compound; symmetry; case; functional; theoretical band gap [eV]
tetragonal Cs2SnPbCl6; No. 123; -2% biaxial strain in the (001) plane; HSE06; 1.4
rhombohedral Al2AsSb; No. 160; -1% biaxial strain in the (11-20) plane; PBE; 0.3
LaFeO3; R3m; -; PBE; 0.6
ScSbSTe2; -; sheet; PBE; 1.1